| crystal | symmetry | functional | distance to the next valence band [eV] |
|---|---|---|---|
| Li4IBr2Cl | Pmn21 | r²SCAN+rVV10 | 0.00 |
| Li₄I₂BrCl | #31 | r²SCAN+rVV10 | 0.01 |
| K₂SnCl₂F₄ | #139 | r²SCAN | 0.00 |
| C₆H₄CrErNO₆ | #19 | r²SCAN+rVV10 | 0.00 |
| Sr₂GeSe₄ | #11 | r²SCAN+rVV10 | 0.24 |
| AcInTe₂ | #166 | r²SCAN+rVV10 | 1.45 |
| Cs₂RbK₃F₆ | #12 | r²SCAN | 0.00 |
| KInSiF₆ | #149 | r²SCAN | 1.81 |
| RbBaTaO₄ | #11 | r²SCAN+rVV10 | 0.07 |
| C₉H₁₀N₄O₂S | #2 | r²SCAN+rVV10 | 0.04 |
| Ir₂S₃ (iridium(III) sulfide) | #60 | r²SCAN | 0.10 |
| InGaTeO₆ | #163 | r²SCAN | 0.00 |
| BiTaO4 | Pnc2 | r²SCAN | 0.09 |
| RbBeRhSe3 | Cmcm | r²SCAN | 0.00 |
| Nb₃SeI₃Br₃Cl | #156 | r²SCAN+rVV10 | 0.00 |
| Cs₄AtCl₃ | #65 | r²SCAN+rVV10 | 0.17 |